Simulation summary

Calculations on cobalt at an interstitial site (Co_i) in gallium nitride (GaN) with r²SCAN yield a shortest Co–N bond length, q = +2 of 2.00 angstrom, a shortest Co–N bond length, q = +1 of 2.04 angstrom and a shortest Co–N bond length, q = 0 of 1.83 angstrom.
Calculations on Co on Sc's site in ScAl7N8 (space group Cm) (an ordered alloy) with DD-RSH-CAM yield a shortest Co–N bond length, q = +3 of 1.96 angstrom, a cobalt displacement from the lattice site in the +3 charge state of 0.01 angstrom, a shortest Co–N bond length, q = +1 of 1.88 angstrom, a cobalt displacement from the lattice site in the +1 charge state of 0.03 angstrom, a shortest Co–N bond length, q = 0 of 1.92 angstrom and a cobalt displacement from the lattice site in the 0 charge state of 0.03 angstrom.